Simulation summary

BaSr(CO3)2 in P21/m
functional: r²SCAN
density: 4.08 g/cm³
energy above competing phases: 5 meV/atom
cohesive energy: 6.06 eV/atom

chalcopyrite magnesium germanium diarsenide
functional: r²SCAN
density: 4.15 g/cm³
energy above competing phases: 8 meV/atom
cohesive energy: 3.19 eV/atom

cubic GaN doped with magnesium to a concentration of 10^16.3 cm⁻³ and annealed at 900 °C after growth at 1200 °C, anion share 1 and a hydrogen pressure of 10^−1 bar
functional: VASP (PBEsol)
remark: hydrogen from H2 or its compound with the anion, whichever gives it the lower chemical potential
acceptor level: 0.127 eV

AcNi2Ga3 in Cmcm
functional: r²SCAN
volume: 17.3 Å³ per atom